DFT results

## K2(AsF6)F2 (space group C2/m)
HSE06 results
sizes of the largest moments within atomic spheres (F): 0.48 μB

## Mg₄RhIrSi₂ (space group P6̄m2, hexagonal)
r2SCAN results
volume: 16.6 Å³ per atom

## Sr₃Ag₃Ga₈ (space group Immm, orthorhombic)
r2SCAN results
width of hyperbolic range: 0.00 eV
mean interband ε2 from 800 to 2500 nm: 29

## Na3Ac2BiS6 (space group C2/m)
r2SCAN+SOC results
valence spin splitting: 0.00 meV
valence spin splitting coefficient α: 0.00 eV Å
conduction spin splitting: 0.00 meV
conduction spin splitting coefficient α: 0.00 eV Å

## Y₂Bi₂O₇ (space group Cm, monoclinic)
HSE06 results
calculated least direct gap: 2.95 eV
calculated band gap with spin-orbit coupling: 2.78 eV
calculated least direct gap with spin-orbit coupling: 2.97 eV

## CoTeSe₂ (space group C2/m, monoclinic)
r2SCAN results
mean Bader basin volume (Co): 10.4 Å³
mean Bader basin volume (Te): 31.7 Å³
mean Bader basin volume (Se): 22.9 Å³

## MgHf4Pd15 (space group P4/mmm)
r2SCAN results
interband ε2 (0.5 eV): 24
interband ε2 (0.75 eV): 11
interband ε2 (1 eV): 7.1
interband ε2 (1.25 eV): 9.5
interband ε2 (1.5 eV): 13
interband ε2 (2 eV): 32

## Mg₂Pd₄Cu₂B (space group I4/mmm, tetragonal)
r2SCAN results
states at the Fermi level: 0.32 per eV per atom